{"formula": "Zn on W's site in free-standing monolayer 2H-WSe2", "xc": "r2SCAN+rVV10+SOC", "remark": "such values missed their lab check", "(-1/-2) defect level above the top of the valence band [eV]": 1.68, "(-1/-2) defect level below the bottom of the conduction band [eV]": -0.27, "absolute (-1/-2) transition level (vacuum level = 0) [eV]": -3.41}
{"formula": "MgO", "sg": "Fm-3m", "case": "P on Mg's site", "xc": "DD-RSH-CAM", "remark": "the host's gap may be too wide", "(+3/+1) defect level above the top of the valence band [eV]": 4.81, "(+3/+1) defect level below the bottom of the conduction band [eV]": 3.72}
{"formula": "wurtzite gallium nitride", "case": "chromium substituting for gallium (Cr_{Ga}), net spin 3 μB at charge 0 and 4 μB at charge -1", "xc": "HSE06", "(0/-1) defect level above the top of the valence band [eV]": 3.01, "(0/-1) defect level below the bottom of the conduction band [eV]": 0.20}
{"formula": "diamond (carbon)", "case": "substitutional iron dopant (Fe_{C}), net spin 1 μB at charge +1 and 0 μB at charge 0", "xc": "HSE06", "(+1/0) defect level above the top of the valence band [eV]": 0.38, "(+1/0) defect level below the bottom of the conduction band [eV]": 4.91}
{"formula": "2H-molybdenum disulfide", "sg": "P6_3/mmc", "case": "palladium substituting for molybdenum (Pd_{Mo})", "xc": "DD-RSH-CAM", "remark": "a less sure level; less sure for a partly filled d or f shell; a charge may not be stable", "(+1/0) defect level above the top of the valence band [eV]": 0.01, "(+1/0) defect level below the bottom of the conduction band [eV]": 1.46}
{"formula": "anatase TiO2", "sg": "I41/amd", "case": "interstitial Ru", "xc": "HSE06", "remark": "a lower state may be missing; less sure for a partly filled d or f shell; an unsure finite-size correction; the host's gap is unsure; the guest may have taken a host atom's site; this method missed its lab check", "(+6/+5) defect level above the top of the valence band [eV]": 0.67, "(+6/+5) defect level below the bottom of the conduction band [eV]": 3.01}
{"formula": "corundum-type gallium oxide", "case": "lead substituting for gallium (Pb_{Ga})", "xc": "r2SCAN with HSE06 band edges", "remark": "spin-orbit coupling matters here, and is left out; a charge may not be stable; the host's gap may be too narrow; this method missed its lab check", "(+1/0) defect level above the top of the valence band [eV]": 3.58, "(+1/0) defect level below the bottom of the conduction band [eV]": 1.06, "(0/-1) defect level above the top of the valence band [eV]": 3.63, "(0/-1) defect level below the bottom of the conduction band [eV]": 1.01}
{"formula": "diamond cubic silicon", "sg": "Fd-3m", "case": "hydrogen-carbon pair (H_{i}–C_{i}), in its lowest form at each charge", "xc": "r2SCAN", "remark": "one charge would lose its carrier to a band", "(0/-1) defect level above the top of the valence band [eV]": 0.80, "pressure coefficient of the (0/-1) transition level relative to the valence band maximum [meV/GPa]": -21, "∂(E_CBM − ε(0/-1))/∂P [meV/GPa]": 3}
{"formula": "cubic Y2O3", "sg": "Ia-3", "case": "interstitial Ru", "xc": "HSE06", "remark": "a lower state may be missing; less sure for a partly filled d or f shell; the host's gap may be too narrow; this method missed its lab check", "(0/-2) defect level above the top of the valence band [eV]": 4.84, "(0/-2) defect level below the bottom of the conduction band [eV]": 0.81}
{"formula": "ordered Hf0.5Zr0.5O2", "sg": "Cmmm", "case": "bismuth substituting for hafnium (Bi_{Hf})", "xc": "DD-RSH-CAM", "remark": "spin-orbit coupling matters here, and is left out; this method missed its lab check", "(+1/-1) defect level above the top of the valence band [eV]": 2.82, "(+1/-1) defect level below the bottom of the conduction band [eV]": 3.63}
{"formula": "B20 ruthenium monosilicide", "case": "interstitial zinc atom (Zn_{i})", "xc": "DD-RSH-CAM", "remark": "an unsure finite-size correction; a lower state may be missing; spin-orbit coupling matters here, and is left out; a less sure level; a charge may not be stable; this method missed its lab check", "(+2/+1) defect level above the top of the valence band [eV]": 0.18, "(+2/+1) defect level below the bottom of the conduction band [eV]": 0.29, "(+1/0) defect level above the top of the valence band [eV]": 0.26, "(+1/0) defect level below the bottom of the conduction band [eV]": 0.21}
{"formula": "monoclinic ZrO2", "sg": "P21/c", "case": "Al on Zr's site, net spin 2 μB at charge +1 and 1 μB at charge 0", "xc": "r2SCAN", "remark": "the same atoms are lower as another defect; the host itself traps this carrier about as well; this method missed its lab check", "(+1/0) defect level above the top of the valence band [eV]": 0.01, "(+1/0) defect level below the bottom of the conduction band [eV]": 4.15}